PBE+D3(BJ) gives an ultrathin sheet of Sb2Se2Te (+0.8% biaxial strain in its plane) a calculated minimum direct energy gap of 1.040 eV.

PBE predicts that Mn3AgN in P-4m2 (-1% biaxial strain in the (001) plane) has an εzz (z normal to the (001) plane) of 0.676 %.